Benchmark for Co4Hf4Si7 (I4/mmm)

Lattice constant a. Measurements give 12.73 Å (Co4Zr4Ge7 type). Calculations give 12.86 Å with DFT-PBE and 12.74 Å with DFT-PBEsol.

Lattice constant c. Experiment gives 5.02 Å (Co4Zr4Ge7 type). Calculations give 4.988 Å with DFT-PBEsol and 5.043 Å with DFT-PBE.